First-principles data

## initially bare Si0.5Ge0.5(100), with buckled dimers (p(2×2)), after adsorbing 6.5 HF per nm², cell area 1.23 nm²
r2SCAN+rVV10 results
remark: a rebuilt layer, which a real surface needn't reach; from a provisional projection; one random arrangement of the alloy
mean ICOHP of the intact back bonds to Ge, Si before the modification (surface Ge bonded to 1 H of the added atoms): -4.75 eV
mean ICOHP of the intact back bonds to Ge, Si after the modification (surface Ge bonded to 1 H of the added atoms): -5.33 eV